At the LDA level, Sn1 Te1 (Pnma) shows a calculated gap between filled and empty levels of 0.125 eV. At the LDA level, Ge10 Si1 Sn1 (P3m1) shows a calculated gap between filled and empty levels of 0.000 eV. According to LDA, As1 Sc1 Se1 (I4/mmm) has a calculated gap between filled and empty levels of 0.000 eV. At the r²SCAN level, a Cr substitutional on vanadium (Cr_{V}) in dreyerite (BiVO4) (substitution level 1/6) shows a calculated gap between filled and empty levels of 0.286 eV. At the HSE06 level, a neutral Ir-on-Mn antisite defect (Ir_{Mn}) in Ir1 Mn3 Nb2 (P63/mmc) (36-atom supercell) shows a calculated gap between filled and empty levels of 0.000 eV. According to r2SCAN0, a Li substitutional on Si (Li_{Si}) in tetragonal SiS2 (substitution level 1/8) has a calculated gap between filled and empty levels of 2.745 eV, a net spin moment of the cell of 1 μB and a largest spin moment on one atom of 0.353 μB. According to MN15, Si substituting for O in AgNCO (Cmcm) (8.33% Si) has a calculated gap between filled and empty levels of 2.632 eV, a net spin moment of the cell of 2 μB and a largest spin moment on one atom of 0.418 μB. At the HISS level, Pd1 Si1 Ti1 (Pnma) shows a calculated gap between filled and empty levels of 0.000 eV. According to HSE06, a Rh substitutional on Cd (Rh_{Cd}) in ilmenite-type CdSnO3 (substitution level 1/8) has a calculated gap between filled and empty levels of 0.000 eV. At the HSE06 level, the neutral H interstitial (H_{i}) in Al1 As2 Ga3 Sb2 (P1) (32-atom supercell) shows a calculated gap between filled and empty levels of 0.000 eV. At the LDA level, a Sb substitutional on Si (Sb_{Si}) (site 3 of 5) in Ge3 Si5 (P2/m) (substitution level 1/20) shows a calculated gap between filled and empty levels of 0.000 eV. At the Hartree-Fock level, a Cd substitutional on Ga (Cd_{Ga}) in Ga3 O14 Sb1 Si2 Sr3 (P321) (substitution level 1/6) shows a calculated gap between filled and empty levels of 6.232 eV.